When a sheet of Sb4Se3Te3 (P2/m) (2 layers) is calculated with HSE03, the theoretical Eg is 0.4 eV. Measurements on bulk Sb2Se1.5Te1.5 (alloy) find an optical gap of 0.09 eV (optical properties).
We ran HSE06@PBE on a sheet of ordered W₀.₇₅Mo₀.₂₅S₁.₅Se₀.₅ (Cm, monoclinic) (layer count 1) and found that its theoretical Eg is 2.3 eV.